Computed values

| Formula | Space group | System | Functional | Remark | Result | experiment |
|---|---|---|---|---|---|---|
| monoclinic Mg5CdO6 | C2/m, No. 12 | neutral vacant Mg site (VMg) (site 2 of 3), periodic cell with 24 atoms | PBEsol | - | average outward displacement of the defect's nearest neighbors 0.149 Å; maximum host-atom displacement 0.162 Å | - |
| rhombohedral BiSbSe3 | R3m, No. 160 | sheet, 3-layer slab | LDA | - | theoretical smallest direct gap 0.253 eV | - |
| orthorhombic TaWCN | Pmm2, No. 25 | Nb atom occupying a Ta lattice site (NbTa), 25% Nb substitution | PBE | - | density of states within about 0.4 eV of the Fermi energy 0.107 states/eV per atom | - |
| triclinic MoAl5 | P-1, No. 2 | neutral vacant Al site (VAl) (next to 9 Al and 3 Mo), supercell of 36 atoms, under molybdenum-rich conditions | r2SCAN | - | formation energy E_f 1.0 eV | - |
| kagome FeGe | - | - | r2SCAN | doubtful: it includes the strain energy of another functional's geometry | formation energy per atom 0.0 eV/atom | - |
| ScAlN2 | R-3m | - | HSE06 | - | theoretical maximum gap around the Fermi energy 1.922 eV; theoretical highest occupied to lowest unoccupied eigenvalue gap 1.922 eV | - |
| trigonal In2AlSb3(11-20) slab | P3m1, No. 156 | 6.8-Å-thick slab | PBEsol | - | surface energy γ 0.5 J/m^2 | - |
| tetragonal ordered Cs0.5K0.5F(110) slab | P4/mmm, No. 123 | 8.6-Å-thick slab | PBEsol | - | VBM depth below vacuum 5.3 eV | - |
| monoclinic PbGeO2 | Pc, No. 7 | sheet, 2-layer slab | LDA | - | cleavage energy 0.4 J/m^2 | - |
| tetragonal AgCuSn(001) slab | I4/mmm, No. 139 | 12.6-Å-thick slab | PET-OMat-S (machine-learned potential) | - | surface energy γ 0.5 J/m^2 | - |
| monoclinic Si4CGe3(010) slab | Cm, No. 8 | 3.7-Å-thick slab | LDA | - | conduction band minimum below the vacuum level 4.5 eV | - |
| monoclinic TaV(100) slab | P21/m, No. 11 | 8.3-Å-thick slab | RPBE | - | density of states within about 0.2 eV of the Fermi energy 1.605 states/eV per atom | - |
| tetragonal RuCuAl2(110) slab | P4/mmm, No. 123 | 6.4-Å-thick slab | PBEsol | - | surface energy γ 1.9 J/m^2 | - |
| 4H-SiC | P63mc, No. 186 | - | LDA | - | theoretical band gap E_g 2.2 eV | band gap = 3.23 eV (4H, 300 K) |
| Si(001) slab | - | H-terminated 15.0 Å slab | HSE06@PBE | - | VBM depth below vacuum 5.3 eV | - |
| Fe3Sn | P63/mmc | (0001) surface, 6.4 Å film | PBEsol | - | surface energy γ 1.7 J/m^2 | - |
| CsLiSO4 | P63 | neutral O interstitial, 28-atom cell, from the pure elements | PBE | - | formation energy E_f 1.9 eV | - |
| trigonal TaWMoP3 | P3m1, No. 156 | neutral vacant P site (VP) (next to 3 Mo and 3 Ta), 24-atom cell, μ_i = μ_i(pure element) | PET-OMat-S (machine-learned potential) | - | formation energy E_f 3.4 eV | - |
| TaNb2P3 | Cm | neutral Nb vacancy (site 4 of 4), 36-atom cell | PBEsol | doubtful: the moment doesn't fit the electron count, so bands are partly filled on this k-mesh | net spin magnetic moment per cell 0.534 μ_B; maximum local spin moment 0.049 μ_B | - |
| hexagonal Hf4AlN3 | P63/mmc, No. 194 | Si atom occupying an Al lattice site (SiAl), 16.7% Si substitution | PBE | - | cell length a 3.205 Å; unit-cell edge length c 24.68 Å; average of the 12 shortest interatomic distances from the doping site 3.039 Å; relative change in mean atomic volume -0.584 % | - |
| rhombohedral Cd2Hg2SeTe3 | R3m, No. 160 | - | PW91 | - | theoretical highest occupied to lowest unoccupied eigenvalue gap 0.000 eV | - |
| trigonal Ni6AuCu2Sn3(10-10) slab | P-3m1, No. 164 | 3.6-Å-thick slab | PBEsol | - | surface energy γ 1.7 J/m^2 | - |
| cubic BP | - | neutral vacant P site (VP), supercell of 32 atoms, under boron-rich conditions | LAK | doubtful: it includes the strain energy of another functional's geometry | formation energy E_f 5.1 eV | - |
| trigonal ordered CdSe0.5Te0.5(11-20) slab | P3m1, No. 156 | 9.1-Å-thick slab | PBE0@PBE | - | theoretical smallest direct gap 2.821 eV | - |